First-principles data

compound & space group & case & method & remark & top optical phonon [cm-1] \\
\hline
In1 Li1 Se2 & I-42d & with the lattice vectors of LiGaSe2 & PBEsol & without LO-TO splitting & 423 \\
Ge1 Si1 Sn2 & Fmm2 & - & PET-MAD-S 1.6 (machine-learned potential) & without LO-TO splitting & 352 \\
Fe4 Nb1 Pd1 & F-43m & - & MACE-MPA-0 (machine-learned potential) & without LO-TO splitting & 224 \\
Cd2 Mg1 O6 W1 & R3 & +3% shear deformation between [0001] and [11-20] & r2SCAN & without LO-TO splitting & 819 \\
CaCu2Si2N & I4/mmm & - & PBEsol & without LO-TO splitting & 987 \\
Hf2 Ir1 Si2 & Immm & - & PBEsol & without LO-TO splitting & 472 \\
Al3 Mn1 Ni2 & P4/mmm & - & r2SCAN & doubtful; without LO-TO splitting & 352 \\
Ag1 Al2 V1 & P4/mmm & - & HSE06 & without LO-TO splitting & 345 \\